ferroelectric LiTaO3, Na in an interstitial position (Na_i), chemical potentials referenced to the elemental phases / HSE06 hybrid DFT (remark: a lower state may be missing; the guest may have taken a host atom's site; not checked against measurements) / formation energy with Fermi level in mid gap -1.27 eV / most stable charge with Fermi level in mid gap 1 e / formation energy with Fermi level at valence band top (charge +1) -4.01 eV
bare Rh(111), O atom (bonded to 3 Rh of the surface) of the adsorbed product of the step OH* → O* + H* (earlier: OH is adsorbed alone), coverage 1.01 per nm² / r2SCAN ΔSCF on r2SCAN+rVV10 geometries (remark: the product may have lower forms) / core-level O 1s binding energy (from the Fermi level, calibrated to one measured line) 529.76 eV
amorphous In-Zn oxide (In:Zn = 2:1), In atom (bonded to 6 O; to 5 O without the defect; 2.65 Å from the defect) at interstitial H (charge -1; as a hydroxyl; nearest metals Zn at 2.6 Å, In at 2.7 Å, In at 2.8 Å, Zn at 2.9 Å and In at 3.1 Å) / r2SCAN meta-GGA (remark: not checked against measurements; a learned potential made the glass; it may ionize in a larger cell; metals trap two of the electrons, and in HSE06 such forms are almost never as stable as charge +1; without the cell's charged background, about 0.2 eV higher per unit of positive charge; with the core hole its sign may differ) / initial-state In 1s binding-energy shift (relative to its element's mean in the defect-free film) 0.05 eV / initial-state In 1s binding-energy shift (relative to the same atom without the defect) 0.16 eV
dissociation of adsorbed SiH3Br into SiH2Br* and H* on Si-terminated t-MoSi2(112) (tetragonal) / optB88-vdW//rev-vdW-DF2 (remark: the same calculation in rev-vdW-DF2 missed its lab check) / activation barrier from the adsorbed reactant 0.52 eV / energy of the transition state relative to the gas-phase reactant 0.06 eV
gas-phase dissociative ionization e⁻ + ZnCl2(NHMe2) → ZnCl(NHMe2)⁺ + Cl + 2 e⁻ / PBE0-D3(BJ)//ωB97X-D3(BJ) (remark: not checked against measurements) / thermochemical threshold energy at 0 K 10.47 eV
cubic diamond (C), Sn–H complex (Sn_C–H_i), charge +1, atom: C with 4 C at 1.54 to 1.55 Å and 1 Sn at 2.57 Å, 1.8 Å from the defect / PBEsol ΔSCF on r2SCAN geometries (remark: such values missed their lab check) / core-level C 1s binding-energy shift (relative to the perfect crystal) 1.41 eV
pristine (-111) facet of m-HfO2, C atom (bonded to 3 H and C; one of 4 alike) of intact adsorbed Hf(NEtMe)4, coverage 0.76 × 10¹⁴ cm⁻² / PBEsol ΔSCF on r2SCAN+rVV10 geometries (remark: its lab check passed, but had no case like this) / core-level C 1s binding energy (from the vacuum level of the adsorbate-free surface, calibrated to one measured line) 289.93 eV
vacant O site in amorphous In–Ga oxide (In:Ga = 1:2), N = 180 atoms, sample 8, EF − E_CBM = 0, with respect to ½O2 / r2SCAN meta-GGA (remark: a learned potential made the glass; not checked against measurements; corrected for the glass's own relaxation) / formation energy at the most stable site (charge +2) 1.90 eV
gaseous InMe(acac), name: (acetylacetonato)(methyl)indium / binary-encounter-Bethe (BEB) theory on Hartree-Fock orbitals with an ωB97M-V threshold (remark: not checked against measurements) / total electron-impact ionization cross section at 8 eV 0.204 Å² / total electron-impact ionization cross section at 10 eV 0.670 Å² / total electron-impact ionization cross section at 12 eV 1.46 Å² / total electron-impact ionization cross section at 15 eV 2.95 Å² / total electron-impact ionization cross section at 20 eV 6.90 Å² / total electron-impact ionization cross section at 30 eV 13.1 Å²
F⁺ fragment ion production via e⁻ + CoF4 → CoF3 + F⁺ + 2e⁻ in the gas phase / ωB97M-V//ωB97X-D3(BJ) (remark: not checked against measurements) / thermochemical threshold energy at 0 K 18.94 eV
ferroelectric LiNbO3 in R3c, rhombohedral, H in an interstitial position (H_i) / r2SCAN meta-GGA / distance from the H atom to its nearest neighbour, O (charge 0) 0.99 Å
clean (110) surface of tungsten, reaction Hf(NMe2)4 → Hf(NMe2)3* + NMe2* (Hf(NMe2)4 = tetrakis(dimethylamido)hafnium) at a full inhibitor layer of acetylacetone (enol) (bound by Hacac → C5H7O2* + ½ H2; 2.7 per nm²), slab cell with a surface area of 1.48 nm² / r2SCAN+rVV10 (remark: an unconfirmed saddle; the inhibitors move aside, over an unknown barrier) / Bader charge of the reacting W atom at the transition state 0.56 e / Bader charge of the reacting Hf atom at the transition state 2.47 e / Bader charge of the reacting N atom at the transition state -1.14 e